Simulation summary

FeIr6Cu (P4/mmm)
functional: SOGGA
mean density of states in a window of roughly ±0.2 eV centred on EF: 1.389 states/eV per atom
degree of spin polarisation around EF: 18.97 %
largest on-site spin moment: 1.800 μB

Sc6AlN7 (I4/mmm)
functional: r2SCAN
mean atomic volume: 11 A^3/atom

CsCdAs3O6 (R3)
functional: MACE-MPA-0 (machine-learned potential)
ΔHf: -1.4 eV/atom

Co3NiCu2 (P4mm)
functional: r2SCAN
mean atomic volume: 11 A^3/atom

Au2SnBi (Amm2)
functional: PBEsol
E − E(Pmmn ordering): 21.01 meV/atom

Rb2HgSnSe4 (I-42m), lattice fixed to that of K2HgSnSe4
functional: LDA
reciprocal of the direction-averaged inverse hole effective mass: 0.534 m₀

Sb2STe2 (P2/m)
functional: r2SCAN+rVV10
onset of the high-absorption region (α ≥ 10/μm): 0.936 eV
optical reflectivity at a wavelength of 589 nm: 61.98 %
589 nm refractive index: 5.143
absorption index k at 589 nm: 4.047
193 nm refractive index: 0.990
absorption index k at 193 nm: 1.532

GaSb4P2As3 (R3m)
functional: SCAN+rVV10
remark: doubtful: it includes the strain energy of another functional's geometry
ΔHf: 0.2 eV/atom

Co2Ni2GaSb (P-6m2)
functional: PBEsol
mean atomic volume: 12 A^3/atom

CoCu (R-3m), P = 10 GPa
functional: PET-OMat-S (machine-learned potential)
enthalpy difference with respect to the P-3m1 structure: 89.52 meV/atom

ScBiH2ClI3 (P3m1)
functional: LDA
effective mass of electrons: 0.74 m₀

TaCu6Al5 (Cmmm), +1.6% (001) biaxial strain
functional: PET-OMAD-S (machine-learned potential)
total energy per atom referenced to zero strain: 2.277 meV/atom
mean biaxial stress (tension positive): 1.768 GPa